Calculated properties

Task: estimate the rVV10 result for HgTeSeS in C2/m.
Answer: B<sub>0</sub> 33 GPa

Q: What does Stillinger-Weber (force field) give for Cd<sub>3</sub>Zn<sub>2</sub>Se<sub>3</sub>Te<sub>2</sub> in Cm?
A: The B<sub>0</sub> is 56 GPa.

Task: estimate the HSE06 result for RuPt2CuAl2 in P-4m2.
Answer: B<sub>0</sub> 162 GPa

Task: estimate the PBEsol result for MnCoNiCd in F-43m.
Answer: B<sub>0</sub> 160 GPa

Task: estimate the r2SCAN result for Zr<sub>2</sub>S in P6<sub>3</sub>/mmc.
Answer: B<sub>0</sub> 125 GPa

Task: estimate the PBEsol result for Ti<sub>3</sub>V<sub>3</sub>Mo<sub>2</sub>WCo<sub>3</sub> in Imm2.
Answer: B<sub>0</sub> 219 GPa

Q: What does PBEsol give for TiWNiAl in F-43m?
A: The B<sub>0</sub> is 180 GPa.

Q: What does MACE-MPA-0 (machine-learned potential) give for BaNiRhP<sub>2</sub> in I-4m2?
A: The B<sub>0</sub> is 68 GPa.

Q: What does PET-MAD-S 1.6 (machine-learned potential) give for Cu<sub>2</sub>Ga<sub>4</sub>As<sub>2</sub>Se<sub>3</sub>S in C2?
A: The B<sub>0</sub> is 65 GPa.

Task: estimate the PET-OMat-S (machine-learned potential) result for K<sub>2</sub>CsI<sub>2</sub>Br in Immm.
Answer: B<sub>0</sub> 10 GPa

Q: What does PBEsol give for LaMg<sub>2</sub>Zn<sub>2</sub> in C2/m?
A: The B<sub>0</sub> is 49 GPa.

Task: estimate the PET-OMAD-S+D3(BJ) (machine-learned potential) result for CaMgAsCl in R-3m.
Answer: B<sub>0</sub> 43 GPa

Q: What does MACE-MPA-0 (machine-learned potential) give for BaEu<sub>5</sub>Ca<sub>2</sub>Mg<sub>4</sub> in I4/mmm?
A: The B<sub>0</sub> is 17 GPa.

Q: What does PET-MAD-S 1.6 (machine-learned potential) give for Ag<sub>2</sub>ZnHfTe<sub>4</sub> in I-42m?
A: The B<sub>0</sub> is 46 GPa.

Q: What does PET-OMat-S (machine-learned potential) give for LiCuGa<sub>2</sub>Se<sub>2</sub>S<sub>2</sub> in C2?
A: The B<sub>0</sub> is 54 GPa.

Task: estimate the SevenNet-l3i5 (machine-learned potential) result for Ga<sub>2</sub>TaAsO<sub>8</sub> in Cmmm.
Answer: B<sub>0</sub> 176 GPa